## XeF2/a-InGaZnO4, clean amorphous surface, molecular adsorption, coverage 0.86 nm⁻²
rev-vdW-DF2//r2SCAN+rVV10 results
remark: not checked against measurements; one small patch, and a learned potential made the glass; at best metastable, as a reacted form is lower in r2SCAN+rVV10
binding energy to the surface (negative if bound): -0.74 eV

## (101) face of alpha-cristobalite SiO2 carrying 4.9 hydroxyls per square nanometre as single silanols, C atom (in C6H6N; bonded to N and 2 C) of the adsorbed product of the step OH* + aniline → NHPh* + H2O, surface coverage 0.61 nm⁻²
PBEsol ΔSCF on r2SCAN+rVV10 geometries results
remark: its lab check passed, but had no case like this; the product may have lower forms
binding energy E_b of the carbon 1s level with respect to the vacuum level of the surface without adsorbates (calibrated to one measured line): 291.44 eV